Task: estimate the HSE06+BSE result for an isolated sheet of ordered GaSe0.75S0.25 (C2/m, monoclinic) (1 layer).
Answer: binding energy of the lowest direct exciton 0.623 eV